Ge11Si5 (Cm), Sb substituting for Ge (site 2 of 11), 4.55% Sb | r2SCAN meta-GGA | unit-cell edge length a 26.03 Å | b 3.977 Å | length of lattice vector c 6.926 Å | average bond length at the dopant site (4 nearest neighbors) 2.624 Å | change in cell volume per atom 1.935 %
orthorhombic Sr₅In₃ (Fmmm), point defect Zr(Sr) (8-fold site), 1 of 20 replaced | r2SCAN meta-GGA | unit-cell edge length a 12.32 Å | b 12.38 Å | length of lattice vector c 16.20 Å | average bond length at the dopant site (8 nearest neighbors) 3.426 Å | change in cell volume per atom -2.955 %
monoclinic Ba₂Nb₂O₇ (C2/m), point defect Sr(Ba), 1 of 6 replaced | r2SCAN meta-GGA | calculated largest gap near E_F 4.829 eV | calculated HOMO-LUMO energy gap ΔE_HL 4.829 eV
ZrTiMn₄, film, in (10-10) orientation,, ≈12 Å thick, Mn → Fe substitution at the outermost Mn sites | DFT (PBEsol) (remark: doubtful) | WF 3.8 eV
cubic Ti₃Zn₃N (Fd-3m) | r²SCAN+rVV10 | ΔH_f -0.8 eV per atom
Sc3In2AlN6 (Pmm2), neutral Al-on-In antisite (site 2 of 2), 48-atom cell, from the pure elements | DFT (PBEsol) | defect formation energy -2.3 eV
CaPbSn2Te2S2 (Imma) | DFT-LDA (remark: doubtful: it includes the strain energy of another functional's geometry) | ΔH_f -0.8 eV per atom
tetragonal SrAc₂S₂H₄ (I4/mmm), point defect Sr(Ac)⁰, 45-atom simulation cell, with respect to the elemental phases | DFT (PBEsol) (remark: doubtful) | defect formation energy 2.1 eV
orthorhombic FeGeOS (P2₁2₁2₁), (010)-oriented surface, slab thickness = 3.6 Å | PBEsol+DMFT | highest long-lived on-site d-electron moment in the paramagnetic (PM) phase 0.707 μ_B | largest instantaneous d-shell magnetic moment 1.924 μ_B
tetragonal LaScGa₆ (P4/mmm), point defect Hg(Ga) (next to 8 Ga and 4 La), 1 of 24 replaced | DFT (PBEsol) | electronic density of states near the Fermi level (within about 0.4 eV) 0.448 states/eV per atom
monoclinic Ni₄Fe₄CoPd₅ (Pm) | DFT (PBEsol) | ΔH_f 0.1 eV per atom
Hf2Zr2NbS10 (P3m1), neutral S vacancy (site 8 of 10), 45-atom cell, from the pure elements | HSE06+D3(BJ) (remark: doubtful: it includes the strain energy of another functional's geometry) | defect formation energy 4.4 eV